Simulation summary

[HSE06] m-hafnium oxide, complex formed by Mg at the Hf position and Sn at the Hf position (Mg_{Hf}–Sn_{Hf}), most stable geometry for each charge state (remark: its two charges lie on unlike sites or axes; not checked against measurements): (0/2-) thermodynamic transition level above the valence band edge = 1.45 eV, pressure coefficient of the (0/-2) charge transition level with respect to the valence band edge = 9 meV/GPa, pressure coefficient of the depth of the (0/-2) charge transition level below the conduction band edge = -9 meV/GPa
[r2SCAN+rVV10 with HSE06 band edges] stibnite (antimony trisulfide), F at the S position (F_{S}), Wyckoff 4c, CN = 3 (Sb), d_avg = 2.75 Å (remark: this method missed its lab check): (+/-) thermodynamic transition level above the valence band edge = 1.35 eV, (+/-) thermodynamic transition level below the conduction band edge = 0.48 eV
[DD-r2SCAN] rhombohedral LaAlO3 (R-3c), Sr on La's site next to interstitial H, in its lowest form at each charge (remark: the pair may not be bound; not checked against measurements): (0/2-) thermodynamic transition level above the valence band edge = 5.00 eV
[HSE06] h-BN (P63/mmc), N on B's site, net spin 1 μB at charge +1 and 0 μB at charge 0: (+/0) thermodynamic transition level above the valence band edge = 1.99 eV, donor ionization energy (+/0) = 3.56 eV
[DD-r2SCAN] monoclinic zirconia (P21/c, No. 14), complex formed by Cl at the O position and Sr at the Zr position (Cl_{O}–Sr_{Zr}), most stable geometry for each charge state (remark: not checked against measurements): (-/2-) thermodynamic transition level above the valence band edge = 5.52 eV, pressure coefficient of the (-1/-2) charge transition level with respect to the valence band edge = 24 meV/GPa, pressure coefficient of the depth of the (-1/-2) charge transition level below the conduction band edge = -22 meV/GPa
[DD-r2SCAN] zinc blende indium phosphide, complex formed by Si at the In position and a P vacancy defect (Si_{In}–Vac_{P}), most stable geometry for each charge state (remark: the pair may not be bound): (2+/+) thermodynamic transition level above the valence band edge = 0.54 eV, pressure coefficient of the (+2/+1) charge transition level with respect to the valence band edge = -117 meV/GPa, pressure coefficient of the depth of the (+2/+1) charge transition level below the conduction band edge = 205 meV/GPa
[G0W0 from r2SCAN + r2SCAN relaxation energies] B4C (boron carbide) (Cm, No. 8), interstitial Pd atom (Pd_{i}) (remark: a lower state may be missing; less sure for a partly filled d or f shell; an unsure finite-size correction; the host's gap may be too narrow; not converged with the cell's size; not checked against measurements): (2+/+) thermodynamic transition level above the valence band edge = 0.19 eV
[DD-RSH-CAM + a hydrogenic model with r2SCAN's band mass] alpha-SnO (P4/nmm), P on Sn's site (remark: an unsure finite-size correction; the host's gap may be too wide; this method missed its lab check): (+/0) thermodynamic transition level above the valence band edge = 0.55 eV
[r2SCAN] InGaZnO4 (IGZO) (P2/m, No. 10), complex formed by N at the O position and Si at the Ga position (N_{O}–Si_{Ga}), cation-ordered structure, O site coordinated by 2 Ga + 2 Zn, average distance 2.03 Å, total magnetic moment 0 μB for q = +2 and 1 μB for q = +1, metastable configuration for q = +2 (remark: one charge would lose its carrier to a band; this method missed its lab check): (2+/+) thermodynamic transition level above the valence band edge = -1.01 eV, (2+/+) thermodynamic transition level below the conduction band edge = 2.80 eV
[DD-r2SCAN] theta-alumina (C2/m, No. 12), complex formed by F at the O position and Ga at the Al position (F_{O}–Ga_{Al}), most stable geometry for each charge state (remark: the pair may not be bound; not checked against measurements): (+/-) thermodynamic transition level above the valence band edge = 6.53 eV, pressure coefficient of the (+1/-1) charge transition level with respect to the valence band edge = 11 meV/GPa, pressure coefficient of the depth of the (+1/-1) charge transition level below the conduction band edge = 34 meV/GPa
[r2SCAN with HSE06 band edges] alpha-TeO2 (P41212), interstitial Au (remark: a lower state may be missing; spin-orbit coupling matters here, and is left out; less sure for a partly filled d or f shell; the carriers may be the host's own; a charge may not be stable; the host's gap may be too narrow): (2+/+) thermodynamic transition level above the valence band edge = 1.15 eV, (2+/+) thermodynamic transition level below the conduction band edge = 3.02 eV
[HSE06] GaAl3P4 (P-43m, No. 215), Ta at the Al position (Ta_{Al}), atomically ordered alloy (remark: spin-orbit coupling matters here, and is left out; less sure for a partly filled d or f shell): (2+/+) thermodynamic transition level above the valence band edge = 0.56 eV, (2+/+) thermodynamic transition level below the conduction band edge = 1.75 eV, (+/0) thermodynamic transition level above the valence band edge = 1.26 eV, donor ionization energy (+/0) = 1.04 eV
[DD-r2SCAN] 4H-SiC (P63mc), B on Si's site next to Cl on C's site, in its lowest form at each charge (remark: not checked against measurements): (+/0) thermodynamic transition level above the valence band edge = 2.71 eV, pressure coefficient of the (+1/0) charge transition level with respect to the valence band edge = 6 meV/GPa, pressure coefficient of the depth of the (+1/0) charge transition level below the conduction band edge = -3 meV/GPa
[DD-RSH-CAM] YAl3N4 (Cm), Ba on Y's site, an ordered alloy (remark: this method missed its lab check): (+/0) thermodynamic transition level above the valence band edge = 1.47 eV, donor ionization energy (+/0) = 2.79 eV, acceptor ionization energy (0/-) = 1.91 eV, (0/-) thermodynamic transition level below the conduction band edge = 2.35 eV
[r2SCAN] quartz (silica) (P3221, No. 154), complex formed by P at the Si position and P at the Si position (P_{Si}–P_{Si}), net spin moment: 1 μB for charge -1, 0 μB for charge -2, metastable defect configuration for charge -1 (remark: one charge is never the lowest (negative U); this method missed its lab check): (-/2-) thermodynamic transition level above the valence band edge = 4.83 eV, (-/2-) thermodynamic transition level below the conduction band edge = 1.78 eV
[DD-RSH-CAM] Ga3AlP4 (P-43m, No. 215), Zr at the Ga position (Zr_{Ga}), atomically ordered alloy (remark: less sure for a partly filled d or f shell; a charge may not be stable; this method missed its lab check): acceptor ionization energy (0/-) = 2.27 eV, (0/-) thermodynamic transition level below the conduction band edge = 0.10 eV
[r2SCAN+rVV10 with HSE06 band edges] Ge4SeS3 (P-1, No. 2), Ga at the Ge position (Ga_{Ge}), chemically ordered alloy, 2i site, 3 S neighbors, mean bond length 2.44 Å (remark: this method missed its lab check): (+/0) thermodynamic transition level above the valence band edge = 0.27 eV, donor ionization energy (+/0) = 1.35 eV, acceptor ionization energy (0/-) = 0.54 eV, (0/-) thermodynamic transition level below the conduction band edge = 1.08 eV
[r2SCAN with HSE06 band edges] MgAl2O4 spinel (Fd-3m), interstitial Au (remark: a lower state may be missing; spin-orbit coupling matters here, and is left out; less sure for a partly filled d or f shell; an unsure finite-size correction; the carriers may be the host's own; a charge may not be stable; the host's gap may be too narrow): (4+/3+) thermodynamic transition level above the valence band edge = 0.77 eV, (4+/3+) thermodynamic transition level below the conduction band edge = 6.41 eV
[HSE06] MgZnSe2 (P-4m2, No. 115), Sb at the Mg position (Sb_{Mg}), atomically ordered alloy (remark: the host's gap may be too narrow): (2+/+) thermodynamic transition level above the valence band edge = 0.67 eV, (2+/+) thermodynamic transition level below the conduction band edge = 2.28 eV, (+/0) thermodynamic transition level above the valence band edge = 2.11 eV, donor ionization energy (+/0) = 0.83 eV, acceptor ionization energy (0/-) = 2.71 eV, (0/-) thermodynamic transition level below the conduction band edge = 0.24 eV
[HISS] diamond cubic Si (Fd-3m), C on Si's site next to interstitial Cl, net spin 1 μB at charge 0 and 0 μB at charge -1, in a metastable form at charge -1 (remark: one charge would lose its carrier to a band; this method missed its lab check): acceptor ionization energy (0/-) = 1.52 eV, (0/-) thermodynamic transition level below the conduction band edge = -0.10 eV
[HSE06] bixbyite In2O3 (Ia-3), Sr on In's site, on the 8a site with 6 O neighbours at a mean 2.18 Å (remark: the host's gap may be too narrow; not checked against measurements): (+/-) thermodynamic transition level above the valence band edge = 0.90 eV, (+/-) thermodynamic transition level below the conduction band edge = 1.70 eV
[r2SCAN with HSE06 band edges] HfZrO4 (HZO) (P-1, No. 2), interstitial F atom (F_{i}), atomically ordered alloy (remark: a lower state may be missing; a charge may not be stable; the host's gap may be too narrow; the carriers probably lie mostly on the host's atoms; the guest may have taken a host atom's site): (3+/2+) thermodynamic transition level above the valence band edge = 0.51 eV, (3+/2+) thermodynamic transition level below the conduction band edge = 4.87 eV, (2+/+) thermodynamic transition level above the valence band edge = 0.73 eV, (2+/+) thermodynamic transition level below the conduction band edge = 4.65 eV
[r2SCAN] beta-Ga2O3 (C2/m), Ir on Ga's site, in its lowest form at each charge (remark: not checked against measurements): (+/0) thermodynamic transition level above the valence band edge = 1.65 eV, pressure coefficient of the (+1/0) charge transition level with respect to the valence band edge = 7 meV/GPa, pressure coefficient of the depth of the (+1/0) charge transition level below the conduction band edge = 38 meV/GPa; vs experiment: Ga2O3 (C2/m): defect level below the conduction band 2.25 eV (single crystal, for Ir, deep donor, Ir3+/Ir4+, Ga(II) site, optical threshold, photoinduced IR absorption)
[r2SCAN] zinc-blende GaAs (F-43m), interstitial W, net spin 1 μB at charge +1 and 0 μB at charge 0 (remark: this method missed its lab check): (+/0) thermodynamic transition level above the valence band edge = 0.71 eV, donor ionization energy (+/0) = 0.25 eV
[r2SCAN+rVV10 on r2SCAN geometries] interstitial Fe in a-SiN:H with 20 at.% H, lowest-energy site per supercell, averaged over supercells (remark: not checked against measurements; the glass is a bond-switching model; the guest binds to a flaw of the glass in some cells): (2+/0) thermodynamic transition level above the valence band edge = 1.30 eV, acceptor ionization energy (0/-) = 2.58 eV
[dielectric-dependent range-separated hybrid r2SCAN] 2% biaxially compression-strained free-standing 2H-WSe2 monolayer carrying a single W adatom (remark: the same atoms are lower as another defect; such values missed their lab check): (+/0) thermodynamic transition level above the valence band edge = 0.79 eV, donor ionization energy (+/0) = 1.88 eV, position of the +1/0 defect transition level relative to E_vac = -4.91 eV
[r2SCAN with HSE06 band edges] B-tantalum pentoxide, Br at the O position (Br_{O}), 4e Wyckoff site, 2 Ta neighbours, mean distance 1.91 Å (remark: an unsure finite-size correction; the host's gap is unsure; this method missed its lab check): (7+/+) thermodynamic transition level above the valence band edge = 1.01 eV, (7+/+) thermodynamic transition level below the conduction band edge = 3.73 eV
[DD-r2SCAN] zinc blende gallium phosphide, complex formed by Si at the Ga position and Si at the Ga position (Si_{Ga}–Si_{Ga}), most stable geometry for each charge state (remark: not checked against measurements): (+/0) thermodynamic transition level above the valence band edge = 2.06 eV, pressure coefficient of the (+1/0) charge transition level with respect to the valence band edge = 4 meV/GPa, pressure coefficient of the depth of the (+1/0) charge transition level below the conduction band edge = -22 meV/GPa
[HISS] beta-silicon nitride (P63/m, No. 176), complex formed by Al at the Si position and Si on the N site (Al_{Si}–Si_{N}), N site surrounded by 3 Si atoms averaging 1.74 Å away, m_tot(q = -1) = 1 μB, m_tot(q = -2) = 0 μB (remark: one charge is never the lowest (negative U); the pair isn't bound at some charges; this method missed its lab check): (-/2-) thermodynamic transition level above the valence band edge = 4.08 eV, (-/2-) thermodynamic transition level below the conduction band edge = 2.54 eV
[HISS] zinc blende SiGe, complex formed by P at the Si position and a Si vacancy defect (P_{Si}–Vac_{Si}), ordered alloy, total magnetic moment 1 μB for q = -2 and 0 μB for q = -3 (remark: the same atoms are lower as another defect; this method missed its lab check): (2-/3-) thermodynamic transition level above the valence band edge = 1.31 eV, (2-/3-) thermodynamic transition level below the conduction band edge = 0.04 eV
[G0W0 from r2SCAN + r2SCAN+rVV10 relaxation energies] 3R-MoS2 (R3m), Gd on Mo's site (remark: a charge may not be stable; an unsure finite-size correction; not converged with the cell's size; not checked against measurements; 4f levels left out): (2-/3-) thermodynamic transition level above the valence band edge = 1.29 eV
[r2SCAN] bromellite (beryllium oxide), O vacancy defect (Vac_{O}), total magnetization (μB): 1 for q = +1, 0 for q = 0 (remark: this method missed its lab check): (+/0) thermodynamic transition level above the valence band edge = 3.34 eV, donor ionization energy (+/0) = 5.22 eV